LAK on r²SCAN geometries gives an O atom (of a hydroxyl; neighbours Ga at 1.93 Å (which has 4 O), Zn at 2.06 Å (4 O), Zn at 2.23 Å (5 O); H at 0.995 Å; 0.99 Å from the defect) at an O vacancy holding two H (charge +2; as one H on metal and a hydroxyl; the missing O was bonded to 1 In, 1 Ga and 2 Zn; nearest metals In at 2.0 Å, Zn at 2.2 Å, Zn at 2.4 Å, Ga at 2.6 Å and Zn at 3.5 Å) in In-Ga-Zn oxide (amorphous, 1:1:2 metal atomic ratio) (remark: such values missed their lab check; a learned potential made the glass; includes a lasting rearrangement of the glass) a ¹⁷O C_Q of -5.10 MHz and an EFG asymmetry parameter η of 0.45.
r2SCAN predicts that an O atom (bonded to 3 In; 3.52 Å from the defect) at interstitial H (charge -1; as H on metal; nearest metals In at 1.9 Å, In at 2.1 Å, Ga at 3.1 Å, Zn at 3.3 Å and Zn at 3.5 Å) in low-density amorphous InGaZnO4 (5.24 g/cm³) (remark: such values missed their lab check; a learned potential made the glass; usually not the lowest form at this charge) has a ¹⁷O C_Q of 4.77 MHz and an EFG asymmetry parameter η of 0.71.
r²SCAN with semicore states predicts that an O atom (bonded to 4 In at 2.10 to 2.32 Å) in amorphous ternary oxide containing indium and gallium in a mole ratio of 3 to 1 (defect-free, quenched sample 2) (remark: such values missed their lab check; a learned potential made the glass) has a ¹⁷O C_Q of 3.76 MHz.
HSE06 on r²SCAN geometries predicts that an O atom (bonded to 3 In and 1 Zn; 2.74 Å from the defect) at an O vacancy holding one H (charge -1; as H on metal; the missing O was bonded to 3 In; nearest metals In at 2.0 Å, In at 2.0 Å, In at 2.2 Å, In at 3.3 Å and In at 3.8 Å) in amorphous ternary oxide containing indium and zinc in a mole ratio of 2 to 1 (remark: such values missed their lab check; a learned potential made the glass; the structure isn't a minimum in HSE06; it may ionize in a larger cell; metals trap two of the electrons, and in HSE06 such forms are almost never as stable as charge +1; includes a lasting rearrangement of the glass) has a ¹⁷O C_Q of 2.94 MHz.